1. tetragonal RuCuAl4 (I422, #97), (100) surface, thickness t = 8.9 Å: vdW-DF-C09 (remark: doubtful: it includes the strain energy of another functional's geometry) specific surface energy 2.05 J/m²
2. LiMgAs (F-43m), (110) surface, 6.6 Å film: PET-OMat-S (machine-learned potential) specific surface energy 0.66 J/m²
3. tetragonal LiFeAs (P4/nmm, #129), (100) surface, thickness t = 3.8 Å: DFT (PBE) specific surface energy 1.01 J/m²
4. rhombohedral SnGeSTe (R3m, #160), (11-20) surface, thickness t = 8.3 Å: PET-MAD-S 1.6 (machine-learned potential) specific surface energy 0.27 J/m²
5. monoclinic NbAs2 (C2/m, #12), (100) surface, thickness t = 12.3 Å: PET-MAD-S 1.6 (machine-learned potential) specific surface energy 1.49 J/m²
6. trigonal SbTe (P-3m1, #164), (10-10) surface, thickness t = 12.4 Å: DFT (PBEsol) specific surface energy 0.49 J/m²
7. Mg2STe (P3m1), (11-20) surface, 8.6 Å film: DFT (PBEsol) specific surface energy 0.35 J/m²
8. tetragonal CoNiAl2 (P4/mmm, #123), (110) surface, thickness t = 8.0 Å: DFT (r2SCAN) specific surface energy 2.04 J/m²
9. NbMoN2 (P-6m2), (11-20) surface, 4.4 Å film: DFT (PBEsol) specific surface energy 2.18 J/m²
10. tetragonal WGeSi (I4mm, #107), (110) surface, thickness t = 9.2 Å: PET-OMat-S (machine-learned potential) specific surface energy 1.72 J/m²
11. tetragonal IrCoCdSi (P4mm, #99), (110) surface, thickness t = 8.0 Å: PET-OMat-S (machine-learned potential) specific surface energy 1.45 J/m²
12. rhombohedral W4Re (R-3m, #166), (0001) surface, thickness t = 13.6 Å: EAM (force field) specific surface energy 3.05 J/m²